Calculated properties

amorphous Ga-Zn oxide (Ga:Zn = 1:5), Zn atom (bonded to 4 O; 3.77 Å from the defect) at an O vacancy holding one H (charge +1; as H on metal; the missing O was bonded to 5 Zn; nearest metals Zn at 2.1 Å, Zn at 2.1 Å, Zn at 2.4 Å, Zn at 2.4 Å and Zn at 2.8 Å) / r²SCAN (remark: not checked against measurements; a learned potential made the glass; without the cell's charged background, about 0.2 eV higher per unit of positive charge; with the core hole its sign may differ) / initial-state Zn 1s binding-energy shift (relative to its element's mean in the defect-free film): -0.26 eV / initial-state Zn 1s binding-energy shift (relative to the same atom without the defect): 0.00 eV